First-principles data

amorphous Si3N4 with 4.3 NH2 and 4.3 NH per nm², reaction [C5HF6O2]* + MoO2Cl2 → Cl* + [C5HF6O2]MoO2Cl at a full inhibitor layer of hexafluoroacetylacetone (enol) (bound by Hhfac + NH2* → C5HO2F6* + NH3; 1.7 per nm²), 1.16 nm² cell, gas at 10 Pa | transition-state theory on rev-vdW-DF2//r²SCAN+rVV10 (remark: not checked against measurements; its edge-sharing tetrahedra may be unusually reactive; one patch of a glass that a learned potential made; the slab has a lower form; with estimated vibrations) | lg(r_net / s⁻¹) per site, competing pathways excluded, T = 250 °C -14.8 | lg(r_net / s⁻¹) per site, competing pathways excluded, T = 400 °C -11.8 | lg(r_net / s⁻¹) per site, competing pathways excluded, T = 550 °C -9.8